Computed values

When CaCu2GaGe (Imm2, no. 44) is calculated with DFT-PBEsol (remark: without LO-TO splitting), the highest zone-center phonon is 244 cm⁻¹.

When NaLiZnO2 (C2/m, no. 12) is calculated with MACE-MPA-0+D3(BJ) (machine-learned potential) (remark: doubtful: it relaxed to a cell whose proportions differ from the given one's by over 8%; without LO-TO splitting), the highest zone-center phonon is 608 cm⁻¹.

We ran DFT-PBEsol on VAl5 (P6322) (remark: without LO-TO splitting) and found that its highest zone-center phonon is 411 cm⁻¹.

We ran SevenNet-l3i5+D3(BJ) (machine-learned potential) on Ba2SrB2O6 (C2/m) (remark: without LO-TO splitting) and found that its highest zone-center phonon is 1189 cm⁻¹.

When RhPt5 (Cmmm, no. 65) is calculated with PET-MAD-S 1.6 (machine-learned potential) (remark: without LO-TO splitting), the highest zone-center phonon is 190 cm⁻¹.

When Hf3Rh2NiGa3 (P-62m) is calculated with DFT-PBEsol (remark: without LO-TO splitting), the highest zone-center phonon is 226 cm⁻¹.

We ran DFT-PBEsol on Mg5Sc3 (I4/mmm, no. 139) (remark: without LO-TO splitting) and found that its highest zone-center phonon is 265 cm⁻¹.

When Zn7Ga3 (P-1, no. 2) is calculated with DFT-r2SCAN (remark: without LO-TO splitting), the highest zone-center phonon is 248 cm⁻¹.

We ran PET-MAD-S 1.6+D3(BJ) (machine-learned potential) on AgIn2SbTe2 (Cmc21, no. 36) (remark: without LO-TO splitting) and found that its highest zone-center phonon is 191 cm⁻¹.

When Cs2PbF2Cl2 (I4/mmm) is calculated with DFT-PBEsol (remark: without LO-TO splitting), the highest zone-center phonon is 185 cm⁻¹.

We ran DFT-PBEsol on Au4InSn2 (Pbam, no. 55) (remark: without LO-TO splitting) and found that its highest zone-center phonon is 166 cm⁻¹.

We ran rVV10 on LuSbI6 (C2, no. 5) (remark: without LO-TO splitting) and found that its highest zone-center phonon is 152 cm⁻¹.